Computed values

[AM05] Pt5Au3 [I4/mmm]: calculated band gap = 0.00 eV
[SCAN] ordered Sn0.6Ge0.4 [Cm]: calculated band gap = 0.00 eV
[HSEsol] ordered Cd0.5Hg0.5S0.125Se0.125Te0.75 [Pmm2]: calculated band gap = 0.40 eV
[HSE06] chalcopyrite copper indium diselenide(110) surface [I-42d], 6.1 Å film: calculated band gap = 1.47 eV [measured: bulk CuInSe2 (chalcopyrite, I-42d): band gap 1.02 eV]
[HSE06] Sc2GaN3(001) surface [I4/mmm], 19.7 Å film: calculated band gap = 1.39 eV
[PBE0] ordered Mg0.75Zn0.25SiO3 [C2]: calculated band gap = 6.78 eV
[r2SCANh] HgZn3S2Se2 [Amm2]: calculated band gap = 1.90 eV
[r2SCAN+D4] In2GaAlAs4 [Pmm2]: calculated band gap = 0.80 eV
[PBEsol] Au4Pb2As2PSb [Cm]: calculated band gap = 0.00 eV
[PBE] B1 cadmium oxide(001) surface, 4.7 Å film (remark: doubtful: so small a gap may close between the k-points): calculated band gap = 0.02 eV [measured: bulk CdO (Fm-3m): optical gap 2.1 eV (mostly optical values, may exceed electronic gap)]
[PBE] C54 TiSi2 [Fddd], (001) surface, 12.7 Å film: calculated band gap = 0.00 eV [measured: bulk TiSi2 (face-centred orthorhombic, Fddd): band gap 0 eV (a metal, no gap)]
[r²SCAN] Ag, (001) film, about 12 Å thick: calculated band gap = 0.00 eV